Compound; Space group; System; Method; Remark; Result
ScTa4Fe5; P4/mmm; (110) surface, 4.3 Å film; HSE06; -; "N(E) within ~0.2 eV of E_F 0.401 states/eV per atom; spin polarization near the Fermi level -11.82 %; maximum local spin moment 2.505 Bohr magnetons"
cubic Pu3Ga; -; (111) face, 7.7 Å film; r2SCAN; not the ground state; "N(E) within ~0.2 eV of E_F 1.411 states/eV per atom; spin polarization near the Fermi level 67.98 %; maximum local spin moment 5.688 Bohr magnetons"
B19 NbPt; -; -; PBEsol; -; "N(E) within ~0.2 eV of E_F 0.835 states/eV per atom; average Fermi velocity 4.137 10⁵ m/s"
La3FeC3; Cmcm; (010) face, 10.6 Å film; HSE03; -; "N(E) within ~0.2 eV of E_F 0.330 states/eV per atom; spin polarization near the Fermi level 16.89 %; maximum local spin moment 1.940 Bohr magnetons"
Co2Pt2Ni3; R-3m; -; r²SCAN+rVV10; -; "N(E) within ~0.2 eV of E_F 1.067 states/eV per atom; spin polarization near the Fermi level -72.21 %; maximum local spin moment 2.069 Bohr magnetons"
Co2Pt; -; (110) film, about 7 Å thick ({100} on the underlying cubic axes); PBEsol+SOC; -; "N(E) within ~0.2 eV of E_F 1.183 states/eV per atom; maximum local spin moment 1.885 Bohr magnetons; maximum absolute local orbital moment 0.115 Bohr magnetons"
ScTi2N2; Immm; (010) face, 4.1 Å film; LDA; -; N(E) within ~0.2 eV of E_F 0.726 states/eV per atom
alpha-Sr2VO4; -; (001) face, 12.6 Å film; rev-vdW-DF2; -; "N(E) within ~0.2 eV of E_F 0.374 states/eV per atom; spin polarization near the Fermi level 84.18 %"
TbIr2Ge2; P4/nmm; -; mBEEF; -; "N(E) within ~0.2 eV of E_F 0.753 states/eV per atom; spin polarization near the Fermi level -38.28 %; maximum local spin moment 5.767 Bohr magnetons"
CdCoOS; P4/nmm; (101) surface, 10.2 Å film; PBEsol; -; "N(E) within ~0.2 eV of E_F 0.437 states/eV per atom; spin polarization near the Fermi level -90.38 %; maximum local spin moment 2.461 Bohr magnetons"
Pt5Al; C2/m; (100) face, 5.7 Å film; HSE06; -; N(E) within ~0.2 eV of E_F 0.474 states/eV per atom
Ru3CuAl2; P-3m1; (10-10) face, 10.9 Å film; HSE12s; -; N(E) within ~0.2 eV of E_F 0.563 states/eV per atom
Fe4Zn3; -; (001) film, about 10 Å thick ({100} on the underlying cubic axes), with Ag for the outermost Zn; LDA; -; "N(E) within ~0.2 eV of E_F 1.065 states/eV per atom; spin polarization near the Fermi level -23.29 %; maximum local spin moment 2.391 Bohr magnetons"
Al2PAs; R-3m; (11-20) face, 5.4 Å film; LDA; -; N(E) within ~0.2 eV of E_F 0.363 states/eV per atom
Ti3MoSi4; Cmc2_1; (110) face, 11.7 Å film; r²SCAN+SOC; -; N(E) within ~0.2 eV of E_F 0.624 states/eV per atom
Mn2GaGe; I4mm; (110) surface, 7.7 Å film; HSE06; -; "N(E) within ~0.2 eV of E_F 0.383 states/eV per atom; spin polarization near the Fermi level -36.93 %; maximum local spin moment 4.183 Bohr magnetons"